Computed values

1. amorphous phase of Hf2Si2O5N2, reaction Si-N + H2 → Si-H + H-N of one molecule with one Si-N bond, at one 1.68 Å bond picked for a low transition state, with the attacked Si bonded to 2 O and 2 N, and the leaving N to 2 Si and 1 Hf at angles of 121° and 128° to the bond, in the product: r2SCAN+rVV10 (remark: a learned potential made the glass; other bonds change too; the attacked bond doesn't fully break) distance of the departing nitrogen atom from the attacked silicon atom 1.87 Å, Si···H separation of the attacked centre and the guest molecule's attacking atom 1.64 Å, attacking hydrogen–transferred hydrogen separation 2.68 Å, internuclear distance r from the migrating H to the leaving-group N 1.03 Å
2. (101) face of alpha-cristobalite (SiO2) bearing 4.9 OCH3 groups per square nanometer, surface C atom (bonded to 3 H, and to C of the adsorbate; 2.0 Å above the adsorbate-free surface's top heavy atom) beside reacted InMe3 (split into C2H6In (on O) and C2H6 (with CH3 from the slab, with no bond to the surface)), surface coverage 0.61 nm⁻²: r2SCAN ΔSCF on r2SCAN+rVV10 geometries (remark: its lab check passed, but had no case like this; other products may be lower) C 1s binding energy (referenced to the vacuum level of the adsorbate-free surface, calibrated to one measured line) 289.85 eV
3. wurtzite GaN (P63mc), calcium–manganese defect pair (CaGa–MnGa), charge 0, spin 3/2, about Cs symmetry, nucleus: Ga with 4 N at 1.94 to 1.97 Å, 3.14 Å from the atom with the most spin, mean of 2 alike: HSE06 (remark: the isotropic part lacks core polarization) isotropic hyperfine parameter a(⁶⁹Ga) 13.4 MHz, dipolar hyperfine coupling T(⁶⁹Ga) (A∥ = A_iso + 2T) 0.80 MHz
4. layered hexagonal (held flat) GaN with Mg on 16.7% of the cation sites and Ti on 16.7% of the cation sites, clamped to the wurtzite phase's (0001) plane at 0% biaxial strain, one quasi-random Ga32Mg8Ti8N48 cell: r2SCAN (remark: not checked against measurements) a lattice parameter 3.235 Å, lattice constant c 4.833 Å
5. ordered Mg0.75Cd0.25Te (P-43m), calcium at the cadmium position (CaCd), ordered alloy, elemental reference states for all atomic chemical potentials: rev-vdW-DF2 with HSE06 band edges (remark: not checked against measurements) defect formation energy E^f for a mid-gap Fermi level -1.76 eV, lowest-formation-energy charge state at midgap 0.00 e
6. monoclinic HfO2(001) after fluorination, with 7.6 F atoms/nm² in bridge sites, C atom (bonded to H and 2 C; one of 5 alike) of intact adsorbed aniline, surface coverage 0.95 nm⁻²: HSE06 ΔSCF on r2SCAN+rVV10 geometries (remark: not checked against measurements; one of several forms of this termination; the surface is metastable, as it has a lower form) C 1s core-level shift (CLS) vs. C bonded to H and 2 C in gas-phase aniline, averaged over 5 such atoms 0.25 eV
7. the reaction MoO2(acac)2* → MoO2(CH3C(O)CC(CH3)O)(acac)* + H* on Mo(110) precovered with 9.1 NH per nm², 1.75 nm² cell, acac: acetylacetonate: harmonic transition-state theory on RPBE//rev-vdW-DF2 (remark: the layer has a lower arrangement that the search missed; the layer rearranges into a higher form than its reference, and a lower one may exist; any barrier to entering the layer is left out; may be too fast, as any rise to the separated fragments isn't counted) log10 of the unblocked reaction probability per gas-surface encounter at 300 °C (no blocking by the layer) -9.9
8. cubic AsGa, carbon–silicon defect pair (CAs–SiGa), ground-state configuration in each charge state: DD-r2SCAN lowest eigenvalue of the elastic dipole tensor in charge state 0 (positive for lattice expansion) -16.0 eV, intermediate principal elastic dipole component, charge 0 (sign convention: positive = expansive) -14.5 eV, maximum eigenvalue of the elastic dipole tensor Pij for q = 0 (positive = expansive) -14.5 eV
9. InGaZnO4 (amorphous), O atom (bonded to 1 In, 1 Ga and 2 Zn; 2.37 Å from the defect) at an O vacancy holding one H (charge -1; as H on metal; the missing O was bonded to 2 In and 1 Zn; nearest metals In at 1.8 Å, In at 1.9 Å, Zn at 2.2 Å, Ga at 2.8 Å and Ga at 3.0 Å): r2SCAN (remark: such values missed their lab check; a learned potential made the glass; the structure isn't a minimum in HSE06; it may ionize in a larger cell; metals trap two of the electrons, and in HSE06 such forms are almost never as stable as charge +1) ¹⁷O NMR quadrupolar coupling parameter C_Q 2.95 MHz, η (EFG) 0.41
10. first intermediate in the aqueous cleavage of the Si-N bond of Si(OH)3-NHSi(OH)3 (a cluster model of silicon nitride) by F⁻ with NH4⁺, 3 further explicit waters, etchant at 1 mol/L, its parts already together, associative path; at this point: adduct: ωB97M-V/SMD//B3LYP-D4 Wiberg bond order (WBO) of the silicon–nitrogen bond to the leaving group 0.72, intrinsic atomic orbital (IAO) charge on the Si center 1.86 e, IAO atomic charge on the departing N atom -1.21 e, WBI(Si–F, new bond) 0.43
11. substitutional nitrogen impurity (N_O) in amorphous In-Ga-Zn-O of composition In:Ga:Zn = 2:3:1, first shell of the O site before the defect is introduced: Ga at 1.98 Å, In at 2.14, 2.20 and 2.28 Å: HSE06 (relaxed in HSE06) (remark: a learned potential made the glass; not checked against measurements, and a related check on crystals missed; one site in one model) U_eff -1.87 eV
12. surface reaction SiCl2N(CH3)2_ads → SiClN(CH3)2_ads + Cl_ads on Ti5Si3(0001), Si/Ti termination: r2SCAN+rVV10//rev-vdW-DF2 (remark: not checked against measurements; run without spin, with rev-vdW-DF2's change with spin added; the program warned about an electronic state) reaction energy at infinite separation of the adsorbed species -1.31 eV
13. S at the Σ7 (0001) twist grain boundary in hcp Ru, area per solute atom of 1.33 nm²: RPBE (remark: only its sign in r2SCAN was checked against measurements) Rice-Wang change in cleavage work per impurity atom (negative when embrittling), impurity at its minimum-energy site on either cleaved surface -3.19 eV
14. In2O3 (Ia-3) with P on 3.12% of the In sites (9.5×10²⁰ cm⁻³), periodic array of neutral dopants, site beside 6 O, at the undoped r2SCAN lattice, site symmetry 2, no spin-orbit coupling: HSE06 on r2SCAN geometries (remark: not checked against measurements) rms electron–impurity matrix element times supercell volume at momentum transfer 0.62 Å⁻¹, 1.21 eV from the band edge 8 eV Å³
15. wurtzite AlN, sulfur at the nitrogen position (SN), spin state with total moment 0 μB for defect charge +1 and 1 μB for defect charge 0: HSE06 (remark: such energies were too low in their lab check) optical ionization energy (vertical) for electron detrapping from charge 0 1.70 eV, vertical emission energy for radiative capture of a hole by the defect in charge state 0 3.89 eV
16. Cd-doped wurtzite ZnS with Cd on 50% of cation sites, zero stress, one Zn24Cd24S48 special quasirandom structure (SQS), single-domain: HSE06 (remark: not checked against measurements) elastic modulus C11 100 GPa, elastic modulus C12 52 GPa, elastic modulus C13 43 GPa, elastic modulus C33 113 GPa, elastic modulus C44 21 GPa